Simulation summary

When an O atom (bonded to 3 In; 3.44 Å from the defect) at an O vacancy (charge 0; the missing O was bonded to 3 In and 1 Zn; nearest metals Zn at 1.6 Å, In at 1.6 Å, In at 2.3 Å, In at 2.5 Å and Ga at 3.6 Å) in amorphous InGaZnO$_{4}$ is calculated with r2SCAN meta-GGA (remark: such values missed their lab check; a learned potential made the glass), the quadrupole coupling C_Q of ¹⁷O is 4.67 MHz and the field-gradient asymmetry η is 0.55.